crystal, symmetry, system, theory, remark, result
TiC(100)-supported Fe_4 cluster (bare support), -, "lowest-energy geometry found, no chemical reaction with the support", r2SCAN+rVV10, this method missed its lab check, energy gain per atom on clustering of isolated adatoms (positive if clustering is favourable) 0.80 eV; energy cost of splitting off one atom as an isolated adatom 1.55 eV; ΔE per atom relative to bulk metal 1.04 eV; E_b = (E_slab + n E_atom − E_cluster/slab)/n 3.84 eV; dissociation energy into adsorbed 2-atom and 2-atom clusters 1.85 eV
"SiO2(101) (α-cristobalite, 4.9 NH2 nm⁻²)", -, "surface N atom (bonded to 2 H and Si, and to Al of the adsorbate; donating an H bond to N; 0.4 Å below the adsorbate-free surface's top heavy atom) beside the adsorbed product of the step N-H* + AlCl3 → N-AlCl2* + HCl, at a coverage of 0.61/nm²", HSE06 ΔSCF on r2SCAN+rVV10 geometries, "its lab check passed, but had no case like this; one of several forms of this termination; the surface is metastable, as it has a lower form; the product may have lower forms", "N 1s core-level binding energy (CLBE, from the surface's pre-adsorption vacuum level, aligned to one measured peak) 404.54 eV"
gaseous ZnMePh, -, name: methyl(phenyl)zinc, G0W0@ωB97X-D3(BJ)//ωB97X-D3(BJ), -, "vertical ionization energy from occupied level 1 (counted from the HOMO, degenerate levels as one) 9.0 eV"
cleavage of the Al–O bond by H2O2 (O–O bond retained) in water for the AlCl2(H2O)-OAl(OH)2(H2O) cluster model of Al2O3, -, "plus 3 explicit H2O, etchant conc. 1 M, route beginning with attachment of the incoming group to the metal", LC-ωPBE-D3(BJ)/SMD//B3LYP-D4, "this method missed its lab check; the metal has fewer neighbors than in many solids, so may react far more easily than its film; the metal may hold too few waters; ωB97M-V's barriers on metals are below measured ones; forms with a further bridge, which can be much lower, were left out", Gibbs free energy of activation ΔG‡ at 25 °C for the greatest climb from the reactants or any previously reached minimum 57.2 kJ/mol; decadic logarithm of the Eyring–Polanyi rate per bond in s⁻¹ at 25 °C with etchant at 1 mol dm⁻³ 2.8
unpassivated β-Ga2O3 (010) surface, -, "etch step *GaF + HF(g) → *GaF-F + H (on 1 O), where F is shared with Ga (HF splitting its H-F bond; once the site has reacted with 1 HF), supercell cross-section 1.37 nm²", HSE06-D3(BJ)//r2SCAN+rVV10, "a surface atom is also pulled from its site; the surface is metastable, as it has a lower form", "calculated band gap of the thin slab with adsorbed products, including surface states 3.01 eV"
amorphous phase of WO3, -, "reaction W-O + HCl → W-Cl + H-O of one molecule with one W-O bond, average of 3 typical bonds", r2SCAN+rVV10, "this method missed its lab check on reaction energies; a learned potential made the glass; its cells are open ones, with large voids; the search is unsure in glasses with a metal; at some sites the attacked bond doesn't fully break", E(product) − E(empty glass) − E(free molecule) -0.13 eV
the reaction CHCHC* → CHC* + CH* on Si-terminated Mo5Si3(110), -, -, harmonic transition-state theory on RPBE//rev-vdW-DF2, -, "log10 of the rate constant of the forward reaction in s⁻¹ at 200 °C 5.0; log10 of the rate constant of the forward reaction in s⁻¹ at 300 °C 6.4; log10 of the rate constant of the forward reaction in s⁻¹ at 400 °C 7.5; log10 of the reverse rate constant in s⁻¹ at 300 °C, per site at unit coverages 5.9"
niobium trialuminide, I4/mmm, "substitutional Ni impurity at the Al site, energetically preferred site among the inequivalent ones", RPBE on r2SCAN geometries, not checked against measurements, heat of solution of nickel (references: bulk Ni and bulk Al) 0.31 eV
amorphous Ga-Zn oxide (Ga:Zn = 5:1), -, "O atom (bonded to 3 Ga; 3.17 Å from the defect) at an O vacancy holding one H (charge -1; as H on metal; the missing O was bonded to 3 Ga; nearest metals Ga at 1.8 Å, Ga at 1.8 Å, Ga at 1.9 Å, Zn at 3.6 Å and Ga at 3.6 Å)", DFT (r2SCAN), "not checked against measurements; a learned potential made the glass; metals trap two of the electrons; without the cell's charged background, about 0.2 eV higher per unit of positive charge; with the core hole its sign may differ", "O 1s binding energy shift in the initial-state approximation, relative to the O mean in the pristine film 0.12 eV; initial-state O 1s core-level shift (CLS) from the same atom's binding energy in the pristine structure -0.20 eV"
pristine Ni(111) surface, -, "etch step HCl(g) → Cl (on 3 Ni) + H (on 3 Ni) (HCl breaking its H-Cl bond), 0.83 nm^2 surface supercell", RPBE//r2SCAN+rVV10, not checked against measurements, E(product) − E(separated reactants) -1.07 eV
CdTe (F-43m) with Cu replacing 3.12% of the Cd atoms (4.5×10²⁰ cm⁻³), -, "neutral dopants in a periodic supercell, lattice constants fixed at the undoped r2SCAN+rVV10 values, without SOC", TASK on r2SCAN geometries, not checked against measurements, Cu contribution to the conduction band minimum 0.9 %; CBM exchange splitting ΔE_ex (minority − majority) 0.000 eV
a-Al2O3 on (-201)-oriented β-Ga2O3, -, "O vacancy (charge 0; 4.4 Å into the amorphous Al2O3 from the interface; nearest its centre are Al at 1.7 Å, Al at 1.9 Å and Al at 1.9 Å) in a stack", PBEsol on HSE06 geometries, atoms' shifts narrowly missed their lab check; one small model of the interface; the glass has partly ordered, "initial-state Al 2p binding energy shift due to the defect, for a single atom 1.7 Å from the defect centre 0.26 eV; defect-induced Al 2p core-level binding energy shift (initial-state approximation, single atom at 1.9 Å from the defect centre, lower-valued of 2 groups there) 0.20 eV; defect-induced ΔE_B(Al 2p) (initial state, one atom 1.9 Å from the defect center, higher of 2 distinct values there) 0.27 eV; defect-induced O 1s core-level binding energy shift (initial-state approximation, single atom at 2.4 Å from the defect centre, lower-valued of 2 groups there) 0.26 eV; defect-induced ΔE_B(O 1s) (initial state, one atom 2.4 Å from the defect center, higher of 2 distinct values there) 0.37 eV; defect-induced O 1s XPS binding energy shift in the initial-state approximation, averaged over 2 atoms located 2.6 Å from the center of the defect 0.20 eV"
hafnon (hafnium silicate), -, "complex of a substitutional F impurity at the O site and an interstitial H atom, charge +1, spin 1/2, about C1 symmetry, nucleus: Si with 3 O at 1.60 to 1.61 Å and 1 F at 1.70 Å, 1.98 Å from the atom with the most spin", PBEsol on HSE06 geometries, this charge is never the stable one, Voronoi atomic spin population ρ 0.019 electrons
"MgZnO2 (Pmc21) with Ga replacing 12.5% of the Mg atoms, i.e. 2.6×10²¹ Ga atoms per cm³", -, "periodically doped ordered alloy, neutral impurities, r2SCAN cell parameters from before doping, excluding SOC", HSE06 on r2SCAN geometries, this method missed its lab check, Fermi level with the valence band maximum set to zero 5.067 eV; upward shift of the absorption onset energy 1.251 eV; electron effective mass from the plasma frequency 0.552 m0; unscreened plasma energy ħω_p 2.57 eV
oxygen vacancy (V_O) in the vicinity of the SiO2/Si(110) interface, -, "0.7 Å into a-SiO2 from interface 1, 2 Si neighbors, E_F = E_VBM(Si), O2 molecule reference", DFT (r2SCAN), one site in one model; not checked against measurements, formation energy for a defect charge of 0 5.06 eV
pristine Mo(110), -, "band of the scissor of NH2 bonded to Mo and N (one mode per cell) at the reacting site after the step N2H4 → NHNH2* + H* (N2H4 dissociates at a bond to H), supercell cross-section 1.1 nm²", r2SCAN+rVV10, such values missed their lab check in r2SCAN+rVV10; the product may have lower forms, harmonic vibrational wavenumber ν̃ 1595 cm⁻¹; harmonic wavenumber after deuteration (H → D) 1173 cm⁻¹